DFT results

wurtzite zinc monoxide (space group P6₃mc, hexagonal), substitutional rhodium impurity at the zinc site, charge +2, spin 1/2, about Cs symmetry, nucleus: Zn with 4 O at 1.94 to 2.00 Å, 3.4 Å from the atom with the most spin, mean of 2 alike by PBEsol on HSE06 geometries → ⁶⁷Zn electric quadrupole coupling e²qQ/h 18.0 MHz, integrated spin magnetization in the atom's Voronoi volume 0.015 electrons